Computed values

compound & system & functional & calculated energy band gap [eV] & experiment \\
\hline
cubic perovskite barium zirconium oxide & +1.2% uniaxial strain along [111] & GLLB-SC & 6.14 & unstrained BaZrO3 (cubic perovskite, Pm-3m): band gap = 5.3 eV \\